Computed values

r²SCAN ΔSCF on r²SCAN+rVV10 geometries run on amorphous SiO2 with 4.1 OH per nm², N atom (in C7H20NSi, which has no bond to the surface; bonded to H, 2 C and Si; donating an H bond to O) of reacted SiMe3(NEt2) (turned into C7H20NSi (with H from the slab, with no bond to the surface)), coverage 0.69 per nm² (remark: not checked against measurements; one small patch, and a learned potential made the glass; the surface is metastable, as it has a lower form; other products may be lower) finished: core-level N 1s binding-energy shift (relative to N bonded to 2 C and Si in gaseous SiMe3(NEt2)) = 2.53 eV, initial-state part of the N 1s shift (relative to N bonded to 2 C and Si in gaseous SiMe3(NEt2)) = 3.15 eV, final-state (screening) part of the N 1s shift (relative to N bonded to 2 C and Si in gaseous SiMe3(NEt2)) = -0.62 eV
r²SCAN ΔSCF on r²SCAN+rVV10 geometries run on wurtzite (B4) ZnO with a bare (10-10) surface, N atom (in C2H6N; bonded to 2 C, and to Zn of the surface) of the adsorbed product of the step Hf(NMe2)4 → Hf(NMe2)3* + NMe2*, surface coverage 0.75 nm⁻² (remark: not checked against measurements; the product may have lower forms) finished: ΔE_B(N 1s) vs. N bonded to 2 C and 1 Hf in Hf(NMe2)4(g) = -0.67 eV, initial-state N 1s CLS vs N bonded to 2 C and Hf in Hf(NMe2)4(g) = 0.47 eV, core-hole screening contribution to the N 1s core-level shift with respect to N bound to 2 C and Hf in gas-phase TDMAH = -1.14 eV